Task: estimate the r2SCAN result for AuPtTi₂ [No. 123].
Answer: plasma frequency 5.24 eV, Fermi-surface rms average of v_F 4.90 ×10⁵ m/s, product of electrical resistivity ρ and carrier mean free path λ 9.13 ×10⁻¹⁶ Ω m², lowest plasma frequency ω_p 4.93 eV, ħω_p (max) 5.38 eV and best-axis ρλ 8.70 ×10⁻¹⁶ Ω m²